Computed values

* Lu-substituted wurtzite GaN (33.3% cation-site substitution), ε = -1% (biaxial), (0001) film, Ga32Lu16N48 SQS supercell, collective wurtzite-to-wurtzite inversion via the layered-hexagonal geometry: DFT (r2SCAN) (remark: the same calculation in r2SCAN+rVV10 missed its lab check; real films switch at far lower fields) ideal coercive field from the steepest point of the switching energy profile, forward 31.7 MV/cm, intrinsic switching field from the maximum slope of the energy path, backward 32.0 MV/cm
* alpha-Al2O3, N incorporated on the O sublattice neighboring Mg incorporated on the Al sublattice (N_O–Mg_Al), charge +3, spin 1/2, about C1 symmetry, nucleus: Al with 5 O at 1.73 to 1.92 Å, 2.34 Å from the atom with the most spin: r2SCAN on HSE06 geometries ²⁷Al nuclear quadrupole coupling constant (NQCC) -5.15 MHz, Voronoi atomic spin population ρ 0.009 electrons
* clean Mo(110), Mo atom (bonded to 4 N, and to 3 Mo of the surface) of intact adsorbed Mo(NMe2)4, at a coverage of 0.89/nm²: RPBE ΔSCF on r2SCAN+rVV10 geometries (remark: its lab check passed, but had no case like this; partly dissociated, with a bond stretched by over 18%; less sure for a transition metal in a compound) binding energy of the Mo 3d5/2 photoemission line (zero at the Fermi level, calibrated using one measured line) 228.21 eV, ΔBE(Mo 3d5/2) vs. the substrate peak 0.31 eV
* amorphous In-Ga mixed oxide with a molar In-to-Ga ratio of 1:1, O atom (neighbours Ga at 1.87 Å (which has 5 O), In at 2.09 Å (5 O), In at 2.12 Å (5 O); 2.28 Å from the defect) at an O vacancy (charge +2; the missing O was bonded to 2 In and 2 Ga; nearest metals Ga at 2.0 Å, Ga at 2.1 Å, In at 2.4 Å, In at 2.5 Å and Ga at 3.2 Å), broadening width 1 eV, energies corrected to reproduce the experimental peak in ZnO: LAK with a full core hole on r2SCAN geometries (remark: not checked against measurements; a learned potential made the glass) peak absorption cross section at the oxygen K edge (1st peak out of 2) 1.17 Mb, absolute height of the 2nd of 2 peaks in the oxygen K-edge absorption spectrum 0.65 Mb
* an N vacancy with added Cl near the interface of SiO2 on the polar faces of GaN, 1.3 Å into the GaN from interface 1, the Ga face, (0001), of GaN against SiO2: hybrid DFT (HSE06) (remark: one site in one model; the defect moves or rebonds away from this site; includes a wider rearrangement of the stack; its rebonding leaves an atom further out short of a bond; not checked against measurements) energy released on binding a free Cl atom, with the defect in charge state +2 both before and after 2.57 eV
* the aqueous oxidation of the Ge-Ge bond of Ge(GeH3)(SiH3)(OH)-GeH3 (a cluster model of SiGe) by H2O2, 3 further explicit waters, etchant at 1 mol/L, one-step oxidation: ωB97M-V/SMD//B3LYP-D4 (remark: this method missed its lab check; the change with temperature is unreliable; a lower path may exist; ωB97M-V's barriers for Ge and SiGe are far above those from measured etch rates) Gibbs free energy barrier at 80 °C (largest rise from the reactants or any preceding minimum) 159.3 kJ mol⁻¹, log10 of the reaction rate per bond in 1/s from the Eyring equation at 80 °C with 1 M etchant -10.7
* bilayer of GaSe-type GaInSe2 (Se-Ga-In-Se from the bottom) on SnSe2 with its upper layer shifted 1/6 of the cell's long diagonal from AbC CbbC stacking, stacking letters from the bottom up, uppercase anions and lowercase cations, common strained lattice, AbC AccA at a shift of 1/3: r2SCAN+rVV10 (remark: not checked against measurements) energy relative to AbC AccA stacking 49.63 meV per unit cell, interlayer spacing d (between the facing atomic planes) 3.602 Å, electrostatic potential step Δφ across the slab (vacuum above minus below) -219.4 mV
* ZnTe (F-43m) at a substitutional I doping level of 2.8×10²⁰ cm⁻³ (Te-site dopant fraction x = 1.56%), periodic doping, neutral charge state, lattice vectors held at pristine r2SCAN+rVV10 values, SOC off: TASK on r2SCAN geometries (remark: not checked against measurements) number of free electrons per dopant atom 1
* fluorinated monoclinic HfO2(001), with 7.6 bridging F per nm², C atom (in C2H5O; bonded to 2 H, O and C) of reacted Si(OEt)4 (split into C6H15O3Si (on Hf and O) and C2H5O (on Hf)), coverage 0.95 per nm²: r2SCAN+rVV10 (remark: one of several forms of this termination; the surface is metastable, as it has a lower form; other products may be lower) smallest bonded C–H distance 1.09 Å, largest bonded C–H distance 1.10 Å, d_C-O 1.41 Å, C–C bond length 1.52 Å, height z (z = 0 at the top heavy atom of the adsorbate-free surface) 1.9 Å
* amorphous mixed oxide of indium, gallium and zinc in the atomic proportions 1:3:6, Zn atom (bonded to 4 O; 3.77 Å from the defect) at an O vacancy holding one H (charge +1; as H on metal; the missing O was bonded to 1 Ga and 3 Zn; nearest metals Ga at 1.7 Å, Zn at 2.0 Å, Zn at 2.1 Å, Zn at 2.6 Å and Zn at 3.4 Å): DFT (r2SCAN) (remark: such values missed their lab check; a learned potential made the glass) electric quadrupole interaction constant C_Q(⁶⁷Zn) 14.8 MHz, quadrupolar asymmetry parameter η_Q 0.10
* bond-breaking step RuOF4* → RuF4* + oxygen adatom on ruthenium (0001) with a preadsorbed CO density of 7.9 nm⁻², periodic surface cell of 1.02 square nanometres: harmonic transition-state theory on r2SCAN+rVV10//rev-vdW-DF2 (remark: the same calculation in rev-vdW-DF2 missed its lab check on clean surfaces' barriers; may be too fast, as any rise to the separated fragments isn't counted) decadic logarithm of the forward rate coefficient in s⁻¹ at 200 °C 11.0, decadic logarithm of the forward rate coefficient in s⁻¹ at 300 °C 11.4, decadic logarithm of the forward rate coefficient in s⁻¹ at 400 °C 11.6, log10 of the reactive uptake coefficient at 300 °C, excluding site blocking by the layer 0.0
* amorphous In-Zn mixed oxide with a molar In-to-Zn ratio of 5:1, O atom (neighbours In at 2.04 Å (which has 5 O), In at 2.08 Å (5 O), In at 2.20 Å (6 O)), defect-free, melt-quenched sample 5, broadened by 1 eV, energy scale aligned to the experimental peak of ZnO: r2SCAN with a full core hole (remark: such values missed their lab check; a learned potential made the glass) O K-edge absorption threshold (taken at a cross-section of 0.25 Mb) 531.03 eV, centroid energy of the O K-edge absorption spectrum between 528 and 548 eV 538.38 eV, O K-edge XAS peak position (1st of 5 peaks) 533.1 eV, E_peak (O K-edge XAS, 2nd of 5 peaks) 537.1 eV, O K-edge XAS peak energy E_peak (3rd of 5) 539.2 eV, O K-edge NEXAFS peak position (4th of 5) 543.8 eV
* atomic C adsorbed on Si/Ti-terminated Ti5Si3(0001): rev-vdW-DF2 (remark: this method missed its lab check; the program warned about an electronic state; an adsorbed atom has sunk below the surface) formation energy (reference species: CH4(g), H2(g)) -1.43 eV
* bixbyite In2O3, N incorporated on the O sublattice neighboring Al incorporated on the In sublattice (N_O–Al_In), charge 0, spin 1/2, on the In site with 6 O at a mean 2.18 Å, about C1 symmetry, nucleus: O with 1 Al at 2.01 Å and 3 In at 2.21 to 2.26 Å, 2.68 Å from the atom with the most spin: hybrid DFT (HSE06) ¹⁷O isotropic hyperfine coupling constant -20.9 MHz, anisotropic ¹⁷O hyperfine coupling constant b (A∥ = a + 2b) -11.2 MHz, nuclear quadrupole coupling constant of ¹⁷O 2.18 MHz, electric field gradient asymmetry parameter 0.72, Voronoi atomic spin population ρ 0.064 electrons, s-orbital spin population in the atom's PAW sphere 0.003 electrons
* In(CH3)2(OH) + H2O → In(CH3)(OH)2 + CH4 (gas-phase protonolysis): CCSD(T)//ωB97X-D3(BJ) (remark: the same calculation in ωB97M-V missed its lab check on activation energies; its basis overbinds saddles with such heavy atoms, so the barrier is probably too low) activation enthalpy at 298 K relative to the separated reactants on the singlet surface 57.8 kJ mol⁻¹
* gaseous SbFBr, name: bromofluoroantimony: binary-encounter-Bethe (BEB) theory on G0W0 levels//ωB97X-D3(BJ) (remark: not checked against measurements) total electron ionization cross section at 10 eV 0.197 Å², total electron ionization cross section at 12 eV 0.685 Å², total electron ionization cross section at 15 eV 2.10 Å², total electron ionization cross section at 20 eV 4.40 Å², total electron ionization cross section at 30 eV 7.30 Å², total electron ionization cross section at 50 eV 9.34 Å²